{"formula": "Y3Lu3WO12", "sg": "R3", "xc": "PBEsol", "average ε∞": 4.716, "long-wavelength index of refraction (isotropic average)": 2.172, "birefringence Δn (ne − no)": -0.053}
{"formula": "GaAl2N2Sb", "sg": "P2_1", "xc": "PBEsol", "remark": "doubtful", "average ε∞": 12.34, "long-wavelength index of refraction (isotropic average)": 3.513}
{"formula": "BaCu2Te2", "sg": "P-3m1", "xc": "PBEsol", "remark": "doubtful", "average ε∞": 12.68, "long-wavelength index of refraction (isotropic average)": 3.561}
{"formula": "LiCu2VS3Se", "sg": "Cm", "xc": "HLE16", "remark": "doubtful", "average ε∞": 4.429, "long-wavelength index of refraction (isotropic average)": 2.105}
{"formula": "InGaY2N4", "sg": "R3m", "xc": "r²SCAN", "remark": "doubtful", "average ε∞": 6.848, "long-wavelength index of refraction (isotropic average)": 2.617}
{"formula": "Li6Cl2I3Br", "sg": "P1", "xc": "PBEsol", "average ε∞": 3.056, "long-wavelength index of refraction (isotropic average)": 1.748}
{"formula": "Rb2ZrBr6", "sg": "Fm-3m", "xc": "r²SCAN", "average ε∞": 3.256, "long-wavelength index of refraction (isotropic average)": 1.804, "birefringence Δn (ne − no)": 0.000}
{"formula": "Ga4B2N4AsP", "sg": "Cm", "xc": "PBEsol", "remark": "doubtful", "average ε∞": 8.148, "long-wavelength index of refraction (isotropic average)": 2.854}
{"formula": "Li2AcAlSe3S", "sg": "Cm", "xc": "PBEsol", "average ε∞": 6.338, "long-wavelength index of refraction (isotropic average)": 2.517}
{"formula": "Na3AlAs2", "sg": "Ibam", "xc": "PBEsol", "remark": "doubtful", "average ε∞": 7.778, "long-wavelength index of refraction (isotropic average)": 2.789}
{"formula": "K2ThCu2S4", "sg": "C2/m", "case": "+1.5% biaxial strain in the (100) plane", "xc": "PBEsol", "remark": "doubtful", "average ε∞": 5.975, "long-wavelength index of refraction (isotropic average)": 2.444}
{"formula": "Ca3ZnN2O", "sg": "P4/mmm", "xc": "PBEsol", "remark": "doubtful", "average ε∞": 5.645, "lattice thermal conductivity (κxx + κyy + κzz)/3 at 300 K [W m⁻¹ K⁻¹]": 8.651, "phonon thermal conductivity κph in the plane normal to c at 300 K [W m⁻¹ K⁻¹]": 8.554, "phonon thermal conductivity along the c-axis at 300 K [W m⁻¹ K⁻¹]": 8.846, "mean phonon thermal conductivity κph at 300 K, excluding phonon-isotope scattering [W m⁻¹ K⁻¹]": 9.011, "long-wavelength index of refraction (isotropic average)": 2.376}
{"formula": "Ca2PoTe", "sg": "P4/mmm", "xc": "PBEsol", "remark": "doubtful", "average ε∞": 7.386, "long-wavelength index of refraction (isotropic average)": 2.718}
{"formula": "CuCdVO4", "sg": "Cmcm", "xc": "r2SCAN+D3(BJ)", "remark": "doubtful", "average ε∞": 5.889, "long-wavelength index of refraction (isotropic average)": 2.427}
{"formula": "Ba4P2S", "sg": "Cmce", "xc": "PBEsol", "remark": "doubtful", "average ε∞": 8.557, "long-wavelength index of refraction (isotropic average)": 2.925}
{"formula": "KHI2", "sg": "I4/mcm", "case": "(001) biaxial strain, ε∥ = +3%, ε⊥ = 0", "xc": "r2SCAN+D3(BJ)-ATM", "average ε∞": 3.184, "long-wavelength index of refraction (isotropic average)": 1.784, "birefringence Δn (ne − no)": -0.247}